crystal  space group  system  theory  remark  classical energy barrier to three-dimensional migration (no ZPE) [eV]  3D diffusion barrier with r2SCAN zero-point correction [eV]
Ta5N6  P63/mcm  O migration by the interstitial mechanism  PBEsol on rescaled r2SCAN geometries  not checked against measurements; the real crystal is probably full of vacancies, unlike this ideal one; a lower path may have been missed  2.47  2.47
tetragonal RuO2  #136  interstitial phosphorus diffusion  RPBE on rescaled r2SCAN geometries  not checked against measurements; run without spin, though r2SCAN would give the crystal moments; a lower path may have been missed  1.77  1.74